KTmZrSe₄ (space group Pnma, No. 62) was studied in r²SCAN+rVV10, where its volume equals 26.4 Å³/atom. Within r²SCAN, GdCu₈Mg₃VSi₃Te₄Se₁₂ (space group Pm, No. 6) is found to have a density of 5.17 g/cm³, an energy above competing phases of 106 meV/atom and a cohesive energy of 3.69 eV/atom. Within r²SCAN, a (102) slab of YWC₂ (space group Pnma, No. 62) is found to have a surface energy of 1.92 J/m2. Within HSE06, Ca₆SnO₈ (space group Cmmm, No. 65) is found to have a volume of 14.2 Å³/atom.